DFT results

[r²SCANh] alpha-Ga4GeO8 [C2/m]: static dielectric constant = 10
[r²SCAN+rVV10] Zr5Sn3Si [P63/mcm], (21-30) surface: work function = 4.2 eV
[HSE06] Al2Zn3SeS5 [No. 8]: magnetic moment = 0.0 μB per atom
[r2SCAN] NiTb2Si2 [No. 12], (20-1)-oriented surface, spin-paired calculation: surface energy = 1.0 J/m²
[r2SCAN] Ir3YP [No. 107]: highest vibration at Γ, without the longitudinal shift = 478 cm⁻¹, lowest optical vibration = 105 cm⁻¹, frequency of Y in step with its own copies = 130.7 cm⁻¹
[r²SCAN+rVV10] NiMgBr4 [No. 166] (remark: the magnetic order is undecided): magnetic moment = 0.3 μB per atom
[r²SCAN+rVV10] greenockite (CdS): bulk modulus = 63 GPa; vs expt.: bulk modulus = 62 GPa (wurtzite, 298 K)
[DD-RSH-CAM with spin-orbit coupling] GaSiTe [R-3m]: calculated band gap = 1.2 eV